Simulation summary

HSE06 on r²SCAN geometries predicts that an O atom (bonded to 1 In and 2 Ga; 2.96 Å from the defect) at interstitial H (charge -1; as a hydroxyl; nearest metals In at 2.5 Å, Ga at 2.5 Å, Ga at 2.6 Å, Zn at 2.6 Å and In at 3.1 Å) in underdense amorphous InGaZnO4 of density 5.53 g/cm³ (remark: such values missed their lab check; a learned potential made the glass; metals trap two of the electrons, and in HSE06 such forms are almost never as stable as charge +1; includes a lasting rearrangement of the glass; the sign means little, as η is near 1) has a ¹⁷O quadrupole coupling constant (C_Q) of 5.03 MHz.
rev-vdW-DF2//r²SCAN+rVV10 predicts that the etch step (*O)3SiH + HF(g) + NH3(g) → (*O)2SiHF + *OH + NH3(g) (HF breaking the Si-O back bond, with NH3 as the proton's relay) on α-cristobalite SiO2(101) with 4.9 Si-H per nm² (1.63 nm² cell) (remark: r2SCAN+rVV10 missed its lab check on barriers; a higher saddle may lie on the way; the saddle covers only a later part of the step; the saddle covers only part of the step) has a reverse activation barrier with respect to the adsorbed final state of 0.05 eV.